[r²SCAN+rVV10] K₃NpSb₂Se₆ (space group C2/m): [101] hole mass = 14 m₀
[r2SCAN] TlScMo2O8 (space group P-3m1): hole eff. mass (ab plane) = 5.7 m₀, c-axis hole mass mh,c = 0.80 m₀